{"compound": "Cu", "space_group": "Fm-3m", "system": "F_Cu–F_Cu defect pair, 108-site supercell, 2.53 Å apart, on lattice sites 3.57 Å apart, sharing 4 host neighbours", "method": "PBEsol on rescaled r²SCAN geometries", "remark": "the same calculation in r2SCAN missed its lab check on indium's pairs in Cu and Ag", "binding energy (positive for attraction) [eV]": 0.348}